Computed values

| formula | system | theory | ground-state q_Bader(Rh) [e] | Bader charge on Rh in the core-hole state, including the charge of the hole [e] | initial-state ΔBE(Rh 3d5/2) range across like atoms (max − min) [eV] |
|---|---|---|---|---|---|
| pristine Rh(111) | surface Rh atom (bonded to 9 Rh, and to Cl of the adsorbate; 0.1 Å above the adsorbate-free surface's top heavy atom; one of 4 alike) beside intact adsorbed TaCl5, 1.01 nm⁻² coverage | r2SCAN on r2SCAN+rVV10 geometries | 0.05 | -0.07 | 0.06 |